Calculated properties

With DFT (PBEsol), we obtain for a (010)-oriented surface of orthorhombic NbWMo intermetallic (Fmm2) (6.8 Å slab) a workfunction of 4.8 eV. With RPBE, we obtain for a neutral missing O atom (site 3 of 12) in triclinic scandium aluminum gallium oxide ScAlGa6O12 (P1) (40-atom cell, μ_i = μ_i(pure element)) (remark: doubtful: it includes the strain energy of another functional's geometry) a formation enthalpy of 3.4 eV.